atomic O on the stepped Ru(10-15) surface, the most weakly bound atom of an adsorbed layer of 14.8 O atoms/nm² (15 per cell), with the others left on the surface, most stable site | rev-vdW-DF2 | O vibrational frequency (lowest of three modes, frozen lattice) 483 1/cm | middle of the three vibrational frequencies of O (host atoms fixed) 498 1/cm | O local vibrational mode (LVM) frequency, highest of three, host frozen 524 1/cm
transition state for O diffusion into Pt(111), the most weakly bound atom of an adsorbed layer of 10.6 O atoms/nm² (5 per cell), with the others left on the surface, between its most stable site on the surface and that up to 2.15 Å deep | rev-vdW-DF2 (remark: the layer reconstructs the surface, and other reconstructions may be lower) | smaller of the two oxygen normal-mode frequencies transverse to the reaction path with the host immobilized 340 1/cm | higher of the two O vibrational frequencies perpendicular to the path (host atoms fixed) 490 1/cm